Calculated properties

AlIr₂Mg₂ (P4/mbm) by DFT (r2SCAN) => colour CIELAB (L*) 80, colour CIELAB (a*) -5, colour CIELAB (b*) 8, colour CIELAB (C*) 10
Ag₃Ca₂Ga₄Sn (P4̄m2) by DFT (r2SCAN) => colour CIELAB (L*) 78, colour CIELAB (a*) 0.00, colour CIELAB (b*) -5, colour CIELAB (C*) 5